Simulation summary

Q: What does VASP (PBE) give for germanium in silicon (001) strained by +0.5% and exposed to tellurium at Δμ = −0.65 eV?
A: The surface energy is 0.793 J/m², the mean surface stress is -0.814 N/m, the distance to a phase boundary is 0.43 eV and the segregation energy is -0.0215 eV.